{"formula": "ordered TlI0.8Br0.2", "sg": "Immm, no. 71", "xc": "r2SCAN+rVV10", "6s orbital population per Tl atom (occupied states)": 2.0, "centre of gravity of the occupied Tl 6s states with respect to the top of the valence band [eV]": -4.22, "6p orbital population per Tl atom (occupied states)": 0.9, "5p orbital population per I atom (occupied states)": 5.2, "centre of gravity of the occupied I 5p states with respect to the top of the valence band [eV]": -1.74, "4p orbital population per Br atom (occupied states)": 5.4}
{"formula": "La8CoRh2", "sg": "C2/m, no. 12", "xc": "r2SCAN", "5d orbital population per La atom (occupied states)": 2.2, "La 5d-band center vs. EF (occupied states) [eV]": -1.43, "4f orbital population per La atom (occupied states)": 0.1, "La 4f-band center vs. EF (occupied states) [eV]": -1.52, "3d orbital population per Co atom (occupied states)": 7.9, "Co 3d-band center vs. EF (occupied states) [eV]": -1.71}
{"formula": "La3Y2Ge3", "sg": "P63/mcm, no. 193", "xc": "r2SCAN", "4s orbital population per Ge atom (occupied states)": 1.4, "Ge 4s-band center vs. EF (occupied states) [eV]": -8.03, "4p orbital population per Ge atom (occupied states)": 3.1, "Ge 4p-band center vs. EF (occupied states) [eV]": -1.89}
{"formula": "Cs2Np2O7", "sg": "C2/m, no. 12", "xc": "r2SCAN+U", "2p orbital population per O atom (occupied states)": 4.5, "centre of gravity of the occupied O 2p states with respect to the top of the valence band [eV]": -2.35}
{"formula": "Sr6Pt2Ag", "sg": "P-31m", "xc": "r2SCAN", "5d orbital population per Pt atom (occupied states)": 9.6, "Pt 5d-band center vs. EF (occupied states) [eV]": -2.89, "4d orbital population per Ag atom (occupied states)": 9.9, "Ag 4d-band center vs. EF (occupied states) [eV]": -4.99}
{"formula": "Sr8Pd3Pt2", "sg": "Cmmm, no. 65", "xc": "r2SCAN", "4d orbital population per Pd atom (occupied states)": 9.7, "Pd 4d-band center vs. EF (occupied states) [eV]": -2.70, "5d orbital population per Pt atom (occupied states)": 9.6, "Pt 5d-band center vs. EF (occupied states) [eV]": -2.83}
{"formula": "Nd4N2Se3", "sg": "C2/c, no. 15", "xc": "r2SCAN", "5d orbital population per Nd atom (occupied states)": 1.7, "centre of gravity of the occupied Nd 5d states with respect to the top of the valence band [eV]": -2.21, "2p orbital population per N atom (occupied states)": 4.0, "centre of gravity of the occupied N 2p states with respect to the top of the valence band [eV]": -1.28, "4p orbital population per Se atom (occupied states)": 4.7, "centre of gravity of the occupied Se 4p states with respect to the top of the valence band [eV]": -1.93}
{"formula": "Au3Ga2Bi", "sg": "Pmmn", "xc": "r2SCAN", "6s orbital population per Bi atom (occupied states)": 1.9, "Bi 6s-band center vs. EF (occupied states) [eV]": -10.86, "6p orbital population per Bi atom (occupied states)": 3.1, "Bi 6p-band center vs. EF (occupied states) [eV]": -3.27}
{"formula": "Zr3RhC", "sg": "Cmcm, no. 63", "xc": "r2SCAN", "4d orbital population per Zr atom (occupied states)": 2.9, "Zr 4d-band center vs. EF (occupied states) [eV]": -2.16, "4d orbital population per Rh atom (occupied states)": 8.3, "Rh 4d-band center vs. EF (occupied states) [eV]": -2.86, "2p orbital population per C atom (occupied states)": 3.3, "C 2p-band center vs. EF (occupied states) [eV]": -2.98}
{"formula": "C14H32N2O8P2", "sg": "P-1, no. 2", "xc": "r2SCAN+rVV10", "2p orbital population per C atom (occupied states)": 2.6, "centre of gravity of the occupied C 2p states with respect to the top of the valence band [eV]": -5.41, "1s orbital population per H atom (occupied states)": 0.7, "centre of gravity of the occupied H 1s states with respect to the top of the valence band [eV]": -5.38, "3p orbital population per P atom (occupied states)": 3.3, "centre of gravity of the occupied P 3p states with respect to the top of the valence band [eV]": -2.63}
{"formula": "Na2PbSnF6", "sg": "R3, no. 146", "xc": "r2SCAN", "5p orbital population per Sn atom (occupied states)": 0.9, "centre of gravity of the occupied Sn 5p states with respect to the top of the valence band [eV]": -3.09, "2p orbital population per F atom (occupied states)": 5.7, "centre of gravity of the occupied F 2p states with respect to the top of the valence band [eV]": -3.25}
{"formula": "La2Rh4Ga3", "sg": "Cmce, no. 64", "xc": "r2SCAN", "5d orbital population per La atom (occupied states)": 2.1, "La 5d-band center vs. EF (occupied states) [eV]": -2.81, "4f orbital population per La atom (occupied states)": 0.2, "La 4f-band center vs. EF (occupied states) [eV]": -1.91, "4d orbital population per Rh atom (occupied states)": 8.4, "Rh 4d-band center vs. EF (occupied states) [eV]": -2.37}
{"formula": "RbLi6(BO3)2F", "sg": "Pnma, no. 62", "xc": "r2SCAN", "2p orbital population per F atom (occupied states)": 5.9, "centre of gravity of the occupied F 2p states with respect to the top of the valence band [eV]": -2.66}
{"formula": "Mg4B6O12Se", "sg": "I-43m, no. 217", "xc": "r2SCAN", "2p orbital population per B atom (occupied states)": 1.1, "centre of gravity of the occupied B 2p states with respect to the top of the valence band [eV]": -5.97, "2p orbital population per O atom (occupied states)": 5.1, "centre of gravity of the occupied O 2p states with respect to the top of the valence band [eV]": -3.33, "4p orbital population per Se atom (occupied states)": 5.4, "centre of gravity of the occupied Se 4p states with respect to the top of the valence band [eV]": -0.31}
{"formula": "σ-phase V2Co", "xc": "r2SCAN", "3d orbital population per V atom (occupied states)": 4.0, "V 3d-band center vs. EF (occupied states) [eV]": -1.85, "3d orbital population per Co atom (occupied states)": 7.8, "Co 3d-band center vs. EF (occupied states) [eV]": -2.44}
{"formula": "CsNbN2", "sg": "Fd-3m, no. 227", "xc": "r2SCAN", "5p orbital population per Cs atom (occupied states)": 5.9, "centre of gravity of the occupied Cs 5p states with respect to the top of the valence band [eV]": -8.92, "4d orbital population per Nb atom (occupied states)": 3.0, "centre of gravity of the occupied Nb 4d states with respect to the top of the valence band [eV]": -3.08, "2p orbital population per N atom (occupied states)": 4.2, "centre of gravity of the occupied N 2p states with respect to the top of the valence band [eV]": -2.12}